First-principles data

r2SCAN+rVV10 predicts that ThRu3C(221) (#221) has an electron work function of 3.97 eV.
PBEsol gives YSc2Mg2(021) (#63) an electron work function of 3.29 eV.
r2SCAN+rVV10 gives AuSb(110) (#225) an electron work function of 4.69 eV.
In experiments on the (111) surface of Pt (Fm-3m), the work function is 5.7 eV ((111) face, experimental). r2SCAN+rVV10 gives fcc Pt(111) an electron work function of 5.82 eV.